Computed values

Li2SrMnCl8 in P-1 was studied in HSE, where its calculated band-gap energy equals 1.7 eV.
Fr2PbF8 in C2/m was studied in r²SCAN, where its calculated band-gap energy equals 3.1 eV.
Within HSE, C6H10O5 in C2 is found to have a calculated band-gap energy of 6.0 eV.
Within HSE, K5AtCl4 in R-3m is found to have a calculated band-gap energy of 3.9 eV.